Simulation summary

HSE06+D3(BJ) run on Ir1 La2 Ni1 (space group R3m) finished: wavenumber of the lowest-lying optical phonon at the Brillouin zone centre (negative if imaginary) = 61.08 cm⁻¹
GFN1-xTB (tight binding) run on ordered Sn0.125Ge0.125Si0.75 (space group P3m1) finished: wavenumber of the lowest-lying optical phonon at the Brillouin zone centre (negative if imaginary) = 41.94 cm⁻¹
PET-OMAD-S (machine-learned potential) run on Ge1 P1 Rh2 Sr1 (space group I4mm) finished: wavenumber of the lowest-lying optical phonon at the Brillouin zone centre (negative if imaginary) = 123.4 cm⁻¹
PBEsol run on LaTaNbIr2 (space group I-4m2) finished: wavenumber of the lowest-lying optical phonon at the Brillouin zone centre (negative if imaginary) = 97.77 cm⁻¹
HSE06 run on N1 Nb1 O2 Sr1 (space group I4cm) finished: wavenumber of the lowest-lying optical phonon at the Brillouin zone centre (negative if imaginary) = 62.31 cm⁻¹
SevenNet-l3i5 (machine-learned potential) run on O6 Pb1 Ru1 Sc2 (space group R3) finished: wavenumber of the lowest-lying optical phonon at the Brillouin zone centre (negative if imaginary) = 84.09 cm⁻¹
r2SCAN run on Rh10 Sc1 Zr1 (space group C2/m), -2.25% axial strain in the [100] direction finished: wavenumber of the lowest-lying optical phonon at the Brillouin zone centre (negative if imaginary) = 87.84 cm⁻¹
PBEsol run on In1 S2 Sc1 (space group R3m) finished: wavenumber of the lowest-lying optical phonon at the Brillouin zone centre (negative if imaginary) = 47.79 cm⁻¹
PBEsol run on ordered Mg0.5Zn0.5O (space group P4/mmm), +3% axial strain in the [110] direction finished: wavenumber of the lowest-lying optical phonon at the Brillouin zone centre (negative if imaginary) = 145.1 cm⁻¹, mean phonon thermal conductivity κph at a temperature of 300 K = 12.64 W/mK, 300 K lattice thermal conductivity (LTC) transverse to the c axis = 12.86 W/mK, isotopically pure lattice thermal conductivity κ_pure at 300 K, averaged over x, y and z = 12.89 W/mK
PBEsol run on ScBiO3 (space group Cc), +3% biaxial strain in the (100) plane finished: wavenumber of the lowest-lying optical phonon at the Brillouin zone centre (negative if imaginary) = 24.47 cm⁻¹, one-third of the trace of the high-frequency dielectric tensor = 5.775, isotropically averaged refractive index n(λ → ∞) = 2.403
r2SCAN run on Cd2 S1 Se2 Zn1 (space group P3m1) finished: wavenumber of the lowest-lying optical phonon at the Brillouin zone centre (negative if imaginary) = 23.56 cm⁻¹
LDA run on C1 Cu1 N1 Te1 (space group R3m) finished: wavenumber of the lowest-lying optical phonon at the Brillouin zone centre (negative if imaginary) = 116.1 cm⁻¹
PBEsol run on LaNi2Ga (space group R-3m) finished: wavenumber of the lowest-lying optical phonon at the Brillouin zone centre (negative if imaginary) = 83.08 cm⁻¹
r2SCAN run on Na2BiInS4 (space group P2/m) finished: wavenumber of the lowest-lying optical phonon at the Brillouin zone centre (negative if imaginary) = 63.73 cm⁻¹
PBEsol run on Mn1 Ta3 (space group P4/mmm) finished: wavenumber of the lowest-lying optical phonon at the Brillouin zone centre (negative if imaginary) = 107.4 cm⁻¹
r2SCAN run on ordered Sn0.25Si0.375Ge0.375 (space group Pm), -1% axial strain in the [001] direction finished: wavenumber of the lowest-lying optical phonon at the Brillouin zone centre (negative if imaginary) = 48.94 cm⁻¹